Computed values

The point defect Hg_Al (next to 10 Al) in LaMnAl11 (P-1) (site fraction 1/22) was studied in PET-OMat-S (machine-learned potential), where its substitution energy equals 0.70 eV.
The point defect Ir_Au in fcc Au (site fraction 1/27) was studied in DFT-HSE06 (remark: doubtful), where its substitution energy equals 1.34 eV.
Within r²SCAN+D3(BJ)-ATM, a vanadium-for-platinum substitution in CuPtF6 (R-3) (site fraction 1/4) (remark: doubtful: it includes the strain energy of another functional's geometry) is found to have a substitution energy of -8.35 eV.
Within DFT-PBEsol, AgCu6 (Immm) is found to have a density of states within about 0.2 eV of the Fermi level of 0.278 states/eV per atom, a shear modulus (Hill average) of 48.06 GPa, a Young's modulus (Hill average) of 130.8 GPa, a Poisson's ratio (Hill average) of 0.361, a longitudinal speed of sound in a polycrystal of 4.807 km/s and a transverse speed of sound in a polycrystal of 2.242 km/s.
Ga6PAs5 (Cm) was studied in GFN1-xTB (tight binding), where its volume equals 23.8 Å³ per atom.
An ultrathin sheet of TiGeTe4 (Cmc21) (N = 2 layers) was studied in r²SCAN+rVV10+SOC, where its ionization energy equals 4.60 eV.
Within DFT-r2SCAN, the point defect Se_O (3-fold site) in Bi12SnO20 (I23) (site fraction 1/20) is found to have a lattice constant a of 10.41 Å, a mean distance from the doped site to its 3 nearest neighbours of 2.840 Å and a change in volume per atom of 4.202 %.
Within r²SCAN+rVV10, the neutral point defect Y_Sc in YScB4 (P6/mmm) (24-atom supercell, referenced to the pure elements) is found to have a formation energy of 1.11 eV.
A (010) slab of double perovskite La2ZnTiO6 (thickness t = 5.6 Å) was studied in DFT-r2SCAN, where its electron affinity equals 1.74 eV.
The point defect Sb_Ru (site 2 of 2) in six-layer hexagonal BaRuO3 (site fraction 1/6) was studied in r²SCAN+rVV10, where its density of states within about 0.4 eV of the Fermi level equals 0.587 states/eV per atom.
A (10-10) slab of Ga2AlSb3 (P63mc) (thickness t = 11.2 Å) was studied in DFT-r2SCAN, where its ionization energy equals 4.80 eV.
Within TM, the point defect Ta_Zr in ZrPd4Al3 (R-3m) (site fraction 1/4) is found to have a density of states within about 0.4 eV of the Fermi level of 0.519 states/eV per atom.